Computed values

Within PBE+D3, Ge1 Se10 Sn4 (space group P-3m1) (remark: doubtful: it includes the strain energy of another functional's geometry) is found to have a formation energy from the elements of -0.30 eV/atom. Within optB88-vdW, Pd1 Pt1 Se4 (space group P21/c) (-1% biaxial strain parallel to (001)) is found to have a volume per atom of 22.9 Å3/atom. Within PBEsol, Cu1 O1 (space group P42/mmc) is found to have a unit-cell parameter a of 2.895 Å, a length of lattice vector c of 5.090 Å, a crystal density of 6.192 g/cm3 and a mean nearest-neighbour distance of 1.927 Å. In experiments on Cu1 O1 (monoclinic, C2/c), the density is 6.45 g/cm³ (293 K). Na2 Sb2 Se3 Te1 (space group Pm) (-3% biaxial strain parallel to (001)) was studied in HSE06@PBE, where its calculated Eg^dir equals 1.628 eV. Within rev-vdW-DF2, Ga2SeS (space group P-6m2) is found to have an average electron effective mass of 0.14 m₀. Fe6 Ge4 Li1 (space group R-3m) was studied in PBE, where its unit-cell parameter a equals 5.015 Å and its length of lattice vector c equals 19.65 Å. In experiments on it, a = 5.045, c = 19.66 Å (rhombohedral, hexagonal axes). Within PBE+D3(BJ), S3 Se3 Sn4 Te2 (space group P3m1) (in the unit cell of Mo4S3Se3Te2) is found to have an average DOS within approximately ±0.4 eV of the Fermi level of 0.455 states/eV per atom. Within PBE+D3(BJ), Au1 I1 (space group P42/ncm) (+3% biaxial strain parallel to (001)) is found to have a strain energy of 3.301 meV per atom and a mean biaxial stress (tension positive) of 0.509 GPa. Within LDA, Hg1 Pb1 Pt1 (space group Imma) is found to have an average DOS within approximately ±0.2 eV of the Fermi level of 0.415 states/eV per atom. Within MACE-MPA-0 (machine-learned potential), Bi1 O6 Sc1 Ti2 (space group R3) is found to have a K0 of 156 GPa. Within r2SCAN, C3 Hf2 N1 Zr2 (space group R-3m) (+2.4% biaxial strain parallel to (0001)) is found to have a calculated band gap Eg of 0.00 eV. Within PBEsol, Al2 Ga1 Gd1 O6 (space group Cm) is found to have a volume per atom of 11.3 Å3/atom.